First-principles data

Calculations on a N-for-O substitution (next to 1 Cd and 3 Zn) in tetragonal CdZn4O5 (space group I-4, #82) (site fraction 1/15) with r2SCAN yield a theoretical maximum gap around the Fermi energy of 0.313 eV and a theoretical electronic gap between occupied and empty levels of 0.313 eV. Calculations on the (11-20) surface of NaAcPo2 (space group R-3m) (9.6 Å film) with HSE06 yield a surface energy γ of 0.5 J m-2. With HSE06+D3(BJ), we obtain for tetragonal MnRuSe2 (space group P-4m2, #115) (remark: doubtful) a theoretical energy band gap of 0.0 eV. With MACE-MPA-0 (machine-learned potential), we obtain for a neutral Se-on-Nb antisite in LiAg2NbSe4 (space group P-42m) (32-atom cell, from the pure elements) an E_form of 5.0 eV.